First-principles data

crystal & space group & system & functional & remark & surface energy σ [J m-2] \\
\hline
orthorhombic Ag2 F5 H2 & Immm & (010) facet, 9.6 Å slab & HSE03 & doubtful: it includes the strain energy of another functional's geometry & 0.09 \\